Calculated properties

DFT (r2SCAN) predicts that SrCu$_2$O$_4$ (space group I4$_1$/a, no. 88) has a G-modulus of 47.5 GPa, a Young's modulus of 126 GPa, a Poisson ratio of 0.33, a ρ of 5.52 g/cm^3, a bulk modulus of 116 GPa and a universal elastic anisotropy (A$_U$) of 1.6.

r²SCAN+rVV10 predicts that NaClO2·3H2O (space group P-1) has a G-modulus of 8.5 GPa, a Young's modulus of 22.2 GPa, a Poisson ratio of 0.30, a ρ of 1.85 g/cm^3, a bulk modulus of 16.0 GPa and a universal elastic anisotropy (A$_U$) of 1.1.

DFT (r2SCAN) predicts that CuHg2BS4 (space group I-4) has a G-modulus of 29.7 GPa, a Young's modulus of 79.4 GPa, a Poisson ratio of 0.34, a ρ of 6.52 g/cm^3, a bulk modulus of 80.5 GPa and a universal elastic anisotropy (A$_U$) of 0.67.

DFT (r2SCAN) gives Ni$_8$RuS$_8$ (space group Fm-3m, no. 225) a G-modulus of 64.1 GPa, a Young's modulus of 167 GPa, a Poisson ratio of 0.30, a ρ of 5.59 g/cm^3, a bulk modulus of 138 GPa and a universal elastic anisotropy (A$_U$) of 0.11.

DFT (r2SCAN) predicts that YPtGa$_4$ (space group Cmcm, no. 63) has a G-modulus of 44.9 GPa, a Young's modulus of 117 GPa, a Poisson ratio of 0.31, a ρ of 8.60 g/cm^3, a bulk modulus of 101 GPa and a universal elastic anisotropy (A$_U$) of 0.58.

DFT (r2SCAN) predicts that CaS3O10 (space group P21/c) has a G-modulus of 19.5 GPa, a Young's modulus of 48.4 GPa, a Poisson ratio of 0.24, a ρ of 2.55 g/cm^3, a bulk modulus of 31.0 GPa and a universal elastic anisotropy (A$_U$) of 0.47.

DFT (r2SCAN) gives BaCu$_9$Sn$_4$ (space group I4/mcm, no. 140) a G-modulus of 56.0 GPa, a Young's modulus of 141 GPa, a Poisson ratio of 0.26, a ρ of 8.36 g/cm^3, a bulk modulus of 99.5 GPa and a universal elastic anisotropy (A$_U$) of 0.07.

DFT (r2SCAN) gives K$_2$PbP$_4$O$_{12}$ (space group I-4, no. 82) a G-modulus of 20.4 GPa, a Young's modulus of 49.6 GPa, a Poisson ratio of 0.21, a ρ of 3.53 g/cm^3, a bulk modulus of 28.7 GPa and a universal elastic anisotropy (A$_U$) of 0.21. Experiment gives it a density of 3.524 g/cm³ (tetragonal, X-ray diffraction).

DFT (r2SCAN) gives LaIr$_2$Si (space group I4$_1$/amd, no. 141) a G-modulus of 69.6 GPa, a Young's modulus of 184 GPa, a Poisson ratio of 0.32, a ρ of 12.1 g/cm^3, a bulk modulus of 170 GPa and a universal elastic anisotropy (A$_U$) of 0.14.

DFT (r2SCAN) gives Na$_3$GaB$_4$O$_9$ (space group P2$_1$/m, no. 11) a G-modulus of 34.2 GPa, a Young's modulus of 86.7 GPa, a Poisson ratio of 0.27, a ρ of 2.99 g/cm^3, a bulk modulus of 60.7 GPa and a universal elastic anisotropy (A$_U$) of 0.90.

DFT (r2SCAN) predicts that Ti2In (space group I4/mmm) has a G-modulus of 43.1 GPa, a Young's modulus of 114 GPa, a Poisson ratio of 0.32, a ρ of 6.28 g/cm^3, a bulk modulus of 106 GPa and a universal elastic anisotropy (A$_U$) of 9.0.

DFT (r2SCAN) gives Sc$_4$CBi$_2$ (space group I4/mmm, no. 139) a G-modulus of 40.6 GPa, a Young's modulus of 103 GPa, a Poisson ratio of 0.27, a ρ of 6.61 g/cm^3, a bulk modulus of 73.8 GPa and a universal elastic anisotropy (A$_U$) of 1.0.